{"formula": "Si-I", "case": "Al(Si)-S(Si) pair, charge 0, spin 1/2, about Cs symmetry, nucleus: Si with 4 Si at 2.35 to 2.36 Å, 5.77 Å from the atom with the most spin, mean of 2 alike", "xc": "PBEsol on HSE06 geometries", "remark": "the isotropic part lacks core polarization", "isotropic ²⁹Si hyperfine coupling a [MHz]": -29.4, "axial ²⁹Si hyperfine coupling b (A∥ = a + 2b) [MHz]": -1.19}
{"formula": "4H-CSi", "sg": "P63mc, #186", "case": "Al(Si) defect, 4H polytype, charge 0, spin 1/2, on the hexagonal site of Si, about C1 symmetry, nucleus: Si with 4 C at 1.86 to 1.90 Å, 1.86 Å from the atom with the most spin", "xc": "DD-PBE0 on HSE06 geometries", "remark": "the cell is far too small for this state; sensitive to the k-mesh; rough, as it's sensitive to the k-mesh; the isotropic part lacks core polarization", "isotropic ²⁹Si hyperfine coupling a [MHz]": 11.6, "axial ²⁹Si hyperfine coupling b (A∥ = a + 2b) [MHz]": -1.35}